{"formula": "monoclinic Pb₂CdSe₃", "sg": "C2/m", "xc": "r2SCAN", "volume [Å³ per atom]": 27.3}